Compound, Symmetry, Case, Functional, Result
Ag2InLa4Zn, R-3m, -, PBEsol, atomic volume 26.9 Å3/atom
CuSbSr, P4/nmm, on the lattice of SrCuBi, PBEsol, mean distance to the closest neighbouring atom 2.902 Å; average nearest-neighbor distance at the 4-coordinate Sb site 2.764 Å
AuBr2ClK2Rb2, P2/m, +2.4% biaxial strain in the (001) plane, HSE06, calculated E_g 3.76 eV
Zr3SSe3Te2, P3m1, -2.4% biaxial strain in the (0001) plane, LDA, electronic density of states near the Fermi level (within about 0.2 eV) 0.269 states/eV per atom